- dried non-crystalline SiO$_{2}$ with strained, surface-exposed Si and free OH at an areal density of 1.4 nm⁻², C atom (bonded to H, O and C) of intact adsorbed MeCHO, coverage 0.69 per nm²: r2SCAN+rVV10 (remark: one small patch, and a learned potential made the glass; the surface is metastable, as it has a lower form; at best metastable, as a reacted form is lower) bond length d(C-H) 1.10 Å, bond length d(C-O) 1.24 Å, C-C bond distance 1.46 Å, height h above the top non-H atom of the adsorbate-free slab 0.9 Å